With r2SCAN meta-GGA, we obtain for Ca2In9Ga (P4/mmm) a Ga 4p PDOS per atom integrated over occupied states of 1.7 and a band center ε_4p − EF of occupied Ga states of -3.73 eV. With r2SCAN meta-GGA, we obtain for Sc6Sn2C (scandium tin carbide) (Fm-3m, No. 225) a C 2p PDOS per atom integrated over occupied states of 3.5 and a band center ε_2p − EF of occupied C states of -3.21 eV. With r2SCAN meta-GGA, we obtain for Pd7Te4 (palladium telluride) (P21212, No. 18) a Pd 4d PDOS per atom integrated over occupied states of 9.3, a band center ε_4d − EF of occupied Pd states of -2.72 eV, a Te 5s PDOS per atom integrated over occupied states of 1.8, a band center ε_5s − EF of occupied Te states of -12.14 eV, a Te 5p PDOS per atom integrated over occupied states of 4.0 and a band center ε_5p − EF of occupied Te states of -4.10 eV. With r2SCAN meta-GGA, we obtain for CaO3Te (Pnma, No. 62) a Te 5s PDOS per atom integrated over occupied states of 1.3, a band center ε_5s − E_VBM of occupied Te states of -7.97 eV, a Te 5p PDOS per atom integrated over occupied states of 1.9, a band center ε_5p − E_VBM of occupied Te states of -4.28 eV, an O 2p PDOS per atom integrated over occupied states of 5.1 and a band center ε_2p − E_VBM of occupied O states of -2.60 eV. With r2SCAN+rVV10, we obtain for CsSmGeS4 (P212121) a Cs 5p PDOS per atom integrated over occupied states of 6.0, a band center ε_5p − E_VBM of occupied Cs states of -7.37 eV, a Sm 5d PDOS per atom integrated over occupied states of 1.7, a Ge 4s PDOS per atom integrated over occupied states of 1.1, a band center ε_4s − E_VBM of occupied Ge states of -9.71 eV and a Ge 4p PDOS per atom integrated over occupied states of 2.2. Calculations on the Mg-In-Ga compound Mg11In9Ga4 (Cmmm, No. 65) with r2SCAN meta-GGA yield a Ga 4p PDOS per atom integrated over occupied states of 2.7 and a band center ε_4p − EF of occupied Ga states of -3.04 eV. Calculations on Mn2Pd9As (manganese palladium arsenide) (P4/mmm, No. 123) with r2SCAN meta-GGA yield a Mn 3d PDOS per atom integrated over occupied states of 5.4, a band center ε_3d − EF of occupied Mn states of -2.93 eV, a Pd 4d PDOS per atom integrated over occupied states of 9.3, a band center ε_4d − EF of occupied Pd states of -2.75 eV, an As 4s PDOS per atom integrated over occupied states of 1.7 and a band center ε_4s − EF of occupied As states of -11.27 eV. With r2SCAN meta-GGA, we obtain for Sc3Zr3TiN8 (scandium zirconium titanium nitride) (R-3m, No. 166) a N 2p PDOS per atom integrated over occupied states of 4.2 and a band center ε_2p − EF of occupied N states of -3.68 eV. With r2SCAN+rVV10, we obtain for C13H14F2N6O2 (P-1) a N 2p PDOS per atom integrated over occupied states of 3.4, a band center ε_2p − E_VBM of occupied N states of -4.11 eV, a F 2p PDOS per atom integrated over occupied states of 5.3 and a band center ε_2p − E_VBM of occupied F states of -5.60 eV. Calculations on TlIn5Se8 (C2/m) with r2SCAN+rVV10 yield a Tl 6s PDOS per atom integrated over occupied states of 1.9, a band center ε_6s − E_VBM of occupied Tl states of -4.67 eV, a Tl 6p PDOS per atom integrated over occupied states of 0.8, an In 5s PDOS per atom integrated over occupied states of 1.0, a band center ε_5s − E_VBM of occupied In states of -5.60 eV and an In 5p PDOS per atom integrated over occupied states of 1.6. Calculations on ordered Rb1.5K0.5MgSn (Pm, No. 6) with r2SCAN meta-GGA yield a Sn 5p PDOS per atom integrated over occupied states of 4.1 and a band center ε_5p − E_VBM of occupied Sn states of -0.82 eV. With r2SCAN meta-GGA, we obtain for K3O8P2Sm (P21/m, No. 11) a K 3p PDOS per atom integrated over occupied states of 6.0, a band center ε_3p − E_VBM of occupied K states of -11.46 eV, a Sm 5d PDOS per atom integrated over occupied states of 1.2, a band center ε_5d − E_VBM of occupied Sm states of -3.38 eV, a P 3p PDOS per atom integrated over occupied states of 1.1 and a band center ε_3p − E_VBM of occupied P states of -4.76 eV. With r2SCAN meta-GGA, we obtain for PbZr2O2 (lead zirconium oxide) (I4/mmm, No. 139) a Pb 6s PDOS per atom integrated over occupied states of 1.5, a band center ε_6s − EF of occupied Pb states of -9.13 eV, a Pb 6p PDOS per atom integrated over occupied states of 3.1, a band center ε_6p − EF of occupied Pb states of -2.38 eV, a Zr 4d PDOS per atom integrated over occupied states of 2.3 and a band center ε_4d − EF of occupied Zr states of -4.31 eV. With r2SCAN meta-GGA, we obtain for the Ba-Ag-Sn compound Ba2Ag3Sn (Fmmm, No. 69) a Ba 5p PDOS per atom integrated over occupied states of 6.0, a band center ε_5p − EF of occupied Ba states of -13.90 eV, an Ag 4d PDOS per atom integrated over occupied states of 9.9, a band center ε_4d − EF of occupied Ag states of -4.69 eV, a Sn 5s PDOS per atom integrated over occupied states of 1.7 and a band center ε_5s − EF of occupied Sn states of -6.90 eV. With r2SCAN+U, we obtain for CsGaNpBr6 (cesium gallium neptunium bromide) (P312, No. 149) a Cs 5p PDOS per atom integrated over occupied states of 6.0, a band center ε_5p − E_VBM of occupied Cs states of -7.50 eV, a Ga 4s PDOS per atom integrated over occupied states of 1.9, a band center ε_4s − E_VBM of occupied Ga states of -2.65 eV, a Ga 4p PDOS per atom integrated over occupied states of 0.9 and a Np 6d PDOS per atom integrated over occupied states of 2.2. Calculations on Nb5Pt (Cmmm) with r2SCAN meta-GGA yield a Nb 4d PDOS per atom integrated over occupied states of 4.2, a band center ε_4d − EF of occupied Nb states of -2.09 eV, a Pt 5d PDOS per atom integrated over occupied states of 8.7 and a band center ε_5d − EF of occupied Pt states of -4.49 eV.